Crystal & System & Method & Remark & Nearest surface Ir distance from adsorbate H [angstrom] & Al–C bond length in the adsorbate [angstrom] & Al–H bond length in the adsorbate [angstrom] \\
\hline
AlH(CH₃)₂ on Al/Ir-terminated IrAl(110) with 7.8 preadsorbed Cl atoms/nm² & 1.02 nm² of surface per periodic cell & rev-vdW-DF2 & an adsorbed state may be short-lived; it may split as it lands & 1.67 & 1.96 & 1.93 \\